{"compound": "H_i point defect near the interface of a-Al2O3 on a-InGaZn4O7", "system": "depth of 1.5 Å in amorphous Al2O3 from interface 2, 1 O neighbor(s) in charge state +1, 2 In neighbor(s) in charge state -1", "method": "HISS", "remark": "one site in one model; shallow levels aren't counted", "stable charge across the gap of amorphous InGaZn4O7 [e]": 1}
{"compound": "germanium on the zinc site near the interface of a-HfO2 on a-InGaZn4O7", "system": "2.3 Å deep in a-InGaZn4O7, measured from interface 1", "method": "HISS", "remark": "one site in one model; shallow levels aren't counted", "stable charge across the gap of amorphous InGaZn4O7 [e]": 2}